compound	space group	case	theory	strain along the (0001) plane normal [%]
Bi3SbTe6	R3m	-2.4% biaxial strain in the (0001) plane	PBE+D3(BJ)	2.621
ReRu	P3m1	-3% biaxial strain in the (0001) plane	PBEsol	1.798